First-principles data

HSE run on single F-for-O substitution in an amorphous InGaZnO4 model obtained by cooling at 270 K ps⁻¹, site-averaged (remark: a learned potential made the glass; not checked against measurements; a lower hop is often missed; one hop doesn't show how mobile it is) finished: lowest single-hop migration barrier of F, charge +1 = 1.31 eV
r²SCAN run on interstitial H in amorphous In-Hf-O with an In/Hf atomic ratio of 5/1, site-averaged (remark: a learned potential made the glass; not checked against measurements; in r2SCAN it would probably ionise first at some sites) finished: lowest elementary-step migration energy of metal-bound H to another metal, charge -1 = 0.88 eV
HSE run on an O vacancy in amorphous In-Al-Zn oxide (In:Al:Zn = 3:1:2), mean over sites (remark: a learned potential made the glass; not checked against measurements) finished: lowest single-hop vacancy migration barrier, charge +2 = 0.63 eV
HSE06 (relaxed in HSE06) run on interstitial H in amorphous In-Sn-O with an In/Sn atomic ratio of 9/1, site-averaged (remark: a learned potential made the glass; not checked against measurements) finished: smallest single-jump barrier for the proton to move to another O, charge +1 = 0.60 eV